| Crystal | Symmetry | Case | Method | Hole mass (harmonic mean over directions) [m_e] | Energy relative to the unstrained cell [meV/atom] | Mean in-plane stress, positive in tension [GPa] |
|---|---|---|---|---|---|---|
| Zn6Hg2S6TeSe | Imm2 | (001) in-plane biaxial strain of -0.8% | r2SCAN | 0.293 | 0.712 | -0.588 |